Simulation summary

bare Ru(0001), inhibitor layer of methoxytrimethylsilane (bound by SiMe3(OMe) → SiC4H11O* + ½ H2), 1.57 nm² cell by optB88-vdW//r2SCAN+rVV10 (remark: r2SCAN+rVV10 missed its lab check on layers' densities and losses) → reaction energy per added molecule from 0 to 0.6 per nm² -0.93 eV
TiO2 glass, one H2O molecule, diffusion bottleneck of a single cell, in an Ti5O5 ring, centered 1.6 Å from the closest atom of the guest-free glass, closest contact d(H–O) = 1.48 Å by r2SCAN+rVV10 (remark: a learned potential made the glass; bonds of the glass change; for the intact gas, which may also react with the glass; a lower path may be missing) → length of the diffusive jump over the energy barrier 1.3 Å, maximum displacement of any glass atom between the initial and final states of the hop 1.7 Å, single-hop migration barrier from the shallower site (coarser settings) 0.58 eV, energy barrier for that single jump from its lower-energy side at coarser settings 0.80 eV
pristine Mo(110), C atom (in C3H7Si; bonded to 3 H and C) of reacted Si(nPr)Cl3 (split into C3H7Si (on Mo) and 3 × Cl (on Mo)), 0.89 nm⁻² coverage by r2SCAN+rVV10 (remark: other products may be lower) → carbon–hydrogen bond length 1.09 Å, C–C bond length 1.52 Å, z coordinate relative to the highest non-hydrogen atom of the slab without adsorbate 5.7 Å
SiO2 glass, reaction Si-O + HF → Si-F + H-O of one molecule with one Si-O bond, for one 1.63 Å Si–O bond chosen for its low-energy transition state, attacked Si coordinated by 4 O, leaving O by 2 Si, Si–O–Si angle 125° by rev-vdW-DF2 on r2SCAN+rVV10 geometries (remark: the same calculation in r2SCAN+rVV10 missed its lab check on reaction energies; a learned potential made the glass) → net reaction energy E_rxn (reference: molecule in vacuum and empty glass matrix, negative values favorable) -0.67 eV
GaN (P63mc) with Ge on 2.78% of the Ga sites (1.2×10²¹ cm⁻³), periodic array of neutral dopants, at the undoped r2SCAN lattice, no spin-orbit coupling by LAK on r2SCAN geometries (remark: not checked against measurements) → Fermi energy referenced to the CBM (RBA, dopant-free host, same electron density) 1.299 eV, D(E_F) for rigid bands of the pure host at matched electron density 2e+21 per eV per cm³
O-site N dopant in amorphous InGaZnO (In/Ga/Zn = 5/1/6), O site with initial bond lengths O–Zn 1.94, 1.97, 2.03 Å and O–In 2.10 Å, Fermi level at the CBM, chemical potentials from ½N2 and ½O2 by DD-PBE0 (remark: a learned potential made the glass; not checked against measurements, and a related check on crystals missed; a single hole may be bound too weakly; one site in one model) → energy of formation for charge state 0 4.98 eV
amorphous Ga-Zn oxide (Ga:Zn = 2:1), O atom (bonded to 3 Ga and 1 Zn; 2.40 Å from the defect) at an O vacancy holding one H (charge -1; as H on metal; the missing O was bonded to 2 Ga and 2 Zn; nearest metals Ga at 1.1 Å, Ga at 1.7 Å, Zn at 2.5 Å, Ga at 3.2 Å and Zn at 3.4 Å) by r²SCAN (remark: such values missed their lab check; a learned potential made the glass; metals trap two of the electrons, and in HSE06 such forms are almost never as stable as charge +1; includes a lasting rearrangement of the glass) → C_Q (e²qQ/h) of ¹⁷O 2.52 MHz, quadrupolar asymmetry parameter η_Q 0.58
perovskite LaAlO3, (001) film at +3% biaxial strain, space group Imma by r2SCAN+rVV10 (remark: not checked against measurements) → deformation energy vs. the unstressed lattice 101.1 meV per formula unit, average in-plane stress (tensile positive) 9.7 GPa
AlCl3(ads) on freestanding ML-WS2, coverage 0.72 × 10¹⁴ cm⁻², molecular state by ωB97M-V//r2SCAN+rVV10 (remark: not checked against measurements; counts from the monomer, though the vapour can be largely dimers) → adsorption energy, negative when adsorption is favourable -0.78 eV
ordered Hf0.5Zr0.5O2 (space group P21), Al_Zr, ordered alloy by DD-RSH-CAM → d_NN(Al–O) at q = +1 1.82 Å, off-center distance of the Al dopant, charge state +1 0.47 Å, d_NN(Al–O) at q = -1 1.89 Å, off-center distance of the Al dopant, charge state -1 0.25 Å
polar orthorhombic (Pca21) ZrO2 with Gd on 6.25% of the cation sites and compensating vacancies on 1.56% of the O sites, (111) film at +1% biaxial strain, one quasi-random Zr30Gd2O63 cell, uniform polarization reversal through the tetragonal structure by r2SCAN+rVV10 (remark: not checked against measurements; the tetragonal structure is distorted) → polarization switching barrier 24.7 meV per formula unit, end-point energy difference of the switching path (final minus initial) at fixed dopant arrangement 12.3 meV per formula unit, c-axis spontaneous polarization, half the polarization change on switching 45.2 μC/cm², P_s (⊥ film plane) 25.9 μC/cm²
an isolated pair of neutral Pd and Ir atoms, lowest electronic state found, relative to the separate atoms by scalar-relativistic PBE0 (remark: not checked against measurements) → interatomic potential at 0.4 Å 7928.1 eV, interatomic potential at 0.45 Å 5489.3 eV, interatomic potential at 0.5 Å 3901.0 eV, interatomic potential at 0.6 Å 2123.8 eV, interatomic potential at 0.7 Å 1216.8 eV, interatomic potential at 0.8 Å 706.7 eV